## MoVO$_{5}$F in Pm, No. 6
r2SCAN+rVV10 results
volume: 12 Å³/atom